First-principles data

Within r2SCAN+rVV10 with HSE06 band edges, the CuGaTe₂(110)/InAs(110) heterojunction is found to have a VBM of CuGaTe₂ relative to InAs of 0.215 eV and a CBM of CuGaTe₂ relative to InAs of 1.12 eV.

P21/c Mg3P2O8(011) on P42/nmc HfO2(100) was studied in r2SCAN+rVV10 with HSE06 band edges, where its VBM of Mg₃P₂O₈ relative to HfO₂ equals -0.476 eV and its CBM of Mg₃P₂O₈ relative to HfO₂ equals 0.464 eV.

Within r2SCAN+rVV10 with HSE06 band edges, the InP(110)/tetragonal GeO₂(110) heterojunction is found to have a VBM of InP relative to GeO₂ of 2.32 eV and a CBM of InP relative to GeO₂ of -0.0487 eV.

Within r2SCAN+rVV10 with HSE06 band edges, the cubic LaAlO₃(110)/CuGaS₂(101) heterojunction, coincidence cell 2 is found to have a VBM of LaAlO₃ relative to CuGaS₂ of -2.53 eV and a CBM of LaAlO₃ relative to CuGaS₂ of 0.158 eV.

Within r2SCAN+rVV10 with HSE06 band edges, the BP(100)/BaAgP(101̄0) heterojunction is found to have a VBM of BP relative to BaAgP of -0.657 eV and a CBM of BP relative to BaAgP of 0.558 eV.

Within r2SCAN+rVV10 with HSE06 band edges, the RbErS₂(0001)/t-HfO₂(101) heterojunction (remark: 4f levels left out) is found to have a VBM of RbErS₂ relative to HfO₂ of 5.49 eV and a CBM of RbErS₂ relative to HfO₂ of 2.35 eV.

Within r2SCAN+rVV10 with HSE06 band edges, I-42d CaGeN2(100) on R3m GeTe(11-20) is found to have a VBM of CaGeN₂ relative to GeTe of -1.74 eV and a CBM of CaGeN₂ relative to GeTe of 1.57 eV.

Within r2SCAN+rVV10 with HSE06 band edges, R-3m LiRhO2(10-14) on Fd-3m Si(100), fit 2 is found to have a VBM of LiRhO₂ relative to Si of -1.04 eV and a CBM of LiRhO₂ relative to Si of 1.23 eV.

the InP(110)/K₂Te(110) heterojunction was studied in r2SCAN+rVV10 with HSE06 band edges, where its VBM of InP relative to K₂Te equals 0.823 eV and its CBM of InP relative to K₂Te equals -0.577 eV.

Within r2SCAN+rVV10 with HSE06 band edges, the AlN(101̄0)/SrO(100) heterojunction, coincidence cell 2 is found to have a VBM of AlN relative to SrO of 0.702 eV and a CBM of AlN relative to SrO of 1.57 eV.

the XeF₄(102̄)/BaSnO₃(110) heterojunction was studied in r2SCAN+rVV10 with HSE06 band edges, where its VBM of XeF₄ relative to BaSnO₃ equals -0.535 eV and its CBM of XeF₄ relative to BaSnO₃ equals 1.53 eV.

Within r2SCAN+rVV10 with HSE06 band edges, the hexagonal MoS₂(0001)/ZrOS(110) heterojunction is found to have a VBM of MoS₂ relative to ZrOS of 0.997 eV and a CBM of MoS₂ relative to ZrOS of -1.04 eV.

the rhombohedral MoS₂(0001)/PdF₄(110) heterojunction, coincidence cell 2 was studied in r2SCAN+rVV10 with HSE06 band edges, where its VBM of MoS₂ relative to PdF₄ equals 1.70 eV and its CBM of MoS₂ relative to PdF₄ equals 0.154 eV.

Within r2SCAN+rVV10 with HSE06 band edges, the BaHfN₂(001)/BaZrO₃(100) heterojunction, coincidence cell 3 is found to have a VBM of BaHfN₂ relative to BaZrO₃ of 1.96 eV and a CBM of BaHfN₂ relative to BaZrO₃ of -0.576 eV.

the NdRhO₃(001)/HgCdTe₂(100) [zincblende (110)] heterojunction was studied in r2SCAN+rVV10 with HSE06 band edges (remark: 4f levels left out), where its VBM of NdRhO₃ relative to HgCdTe₂ equals -0.604 eV and its CBM of NdRhO₃ relative to HgCdTe₂ equals 1.23 eV.

Within r2SCAN+rVV10 with HSE06 band edges, R3c BiFeO3(11-20) on Pm-3m SrTiO3(110) is found to have a VBM of BiFeO₃ relative to SrTiO₃ of 0.436 eV and a CBM of BiFeO₃ relative to SrTiO₃ of 0.481 eV. As measured, the interface of SrTiO3 with BiFeO3 has a valence band offset of 1 eV (BiFeO3's edge is the higher).

Within r2SCAN+rVV10 with HSE06 band edges, the rhombohedral GeTe(112̄0)/Ca₂Nb₂O₇(110) heterojunction is found to have a VBM of GeTe relative to Ca₂Nb₂O₇ of 2.51 eV and a CBM of GeTe relative to Ca₂Nb₂O₇ of 0.293 eV.

the Sr₂Ge(001)/BeO(101̄0) heterojunction was studied in r2SCAN+rVV10 with HSE06 band edges, where its VBM of Sr₂Ge relative to BeO equals 5.23 eV and its CBM of Sr₂Ge relative to BeO equals -3.58 eV.

Within r2SCAN+rVV10 with HSE06 band edges, the ZnFe₂O₄(100)/K₂UO₄(001) heterojunction is found to have a VBM of ZnFe₂O₄ relative to K₂UO₄ of -0.398 eV and a CBM of ZnFe₂O₄ relative to K₂UO₄ of -0.794 eV.

P63/mmc SrAgP(10-10) on Fd-3m Si(110), fit 3 was studied in r2SCAN+rVV10 with HSE06 band edges, where its VBM of SrAgP relative to Si equals 0.415 eV and its CBM of SrAgP relative to Si equals 0.242 eV.

the SrSnO₃(010)/Ge(100) heterojunction was studied in r2SCAN+rVV10 with HSE06 band edges, where its VBM of SrSnO₃ relative to Ge equals -3.11 eV and its CBM of SrSnO₃ relative to Ge equals -0.211 eV.

the Tl₂O(0001)/RbHoS₂(0001) heterojunction was studied in r2SCAN+rVV10 with HSE06 band edges (remark: 4f levels left out), where its VBM of Tl₂O relative to RbHoS₂ equals -0.904 eV and its CBM of Tl₂O relative to RbHoS₂ equals -3.10 eV.

Within r2SCAN+rVV10 with HSE06 band edges, P41212 TeO2(110) on F-43m GaP(111)B is found to have a VBM of TeO₂ relative to GaP of -2.20 eV and a CBM of TeO₂ relative to GaP of -0.285 eV.

Within r2SCAN+rVV10 with HSE06 band edges, the ZnIn₂Se₄(100)/Si(100) heterojunction is found to have a VBM of ZnIn₂Se₄ relative to Si of -0.740 eV and a CBM of ZnIn₂Se₄ relative to Si of -0.0398 eV.

the ScPtSb(110)/ZnSnSb₂(101) heterojunction, coincidence cell 3 was studied in r2SCAN+rVV10 with HSE06 band edges, where its VBM of ScPtSb relative to ZnSnSb₂ equals -0.0115 eV and its CBM of ScPtSb relative to ZnSnSb₂ equals 0.403 eV.

the Rb₂Se₃(010)/GaAs(100) heterojunction was studied in r2SCAN+rVV10 with HSE06 band edges, where its VBM of Rb₂Se₃ relative to GaAs equals -1.34 eV and its CBM of Rb₂Se₃ relative to GaAs equals -1.11 eV.

Within r2SCAN+rVV10 with HSE06 band edges, the YCrO₃(100)/GaSb(110) heterojunction is found to have a VBM of YCrO₃ relative to GaSb of -2.30 eV and a CBM of YCrO₃ relative to GaSb of 1.52 eV.

Within r2SCAN+rVV10 with HSE06 band edges, the SmSI(0001)/InSiTe₃(0001) heterojunction (remark: 4f levels left out) is found to have a VBM of SmSI relative to InSiTe₃ of -1.26 eV and a CBM of SmSI relative to InSiTe₃ of 1.05 eV.

Within r2SCAN+rVV10 with HSE06 band edges, the RbN₃(112)/GaAs(100) heterojunction is found to have a VBM of RbN₃ relative to GaAs of -2.87 eV and a CBM of RbN₃ relative to GaAs of 1.39 eV.

Within r2SCAN+rVV10 with HSE06 band edges, the PbSe(100)/YCuO₂(112̄2) heterojunction is found to have a VBM of PbSe relative to YCuO₂ of 1.33 eV and a CBM of PbSe relative to YCuO₂ of -2.29 eV.

the SrZnF₄(001)/t-ZrO₂(001) heterojunction, coincidence cell 2 was studied in r2SCAN+rVV10 with HSE06 band edges, where its VBM of SrZnF₄ relative to ZrO₂ equals -1.81 eV and its CBM of SrZnF₄ relative to ZrO₂ equals 0.155 eV.

Pm-3m CsAu(110) on P63/mmc MoTe2(0001), fit 2 was studied in r2SCAN+rVV10 with HSE06 band edges, where its VBM of CsAu relative to MoTe₂ equals 0.767 eV and its CBM of CsAu relative to MoTe₂ equals 0.629 eV.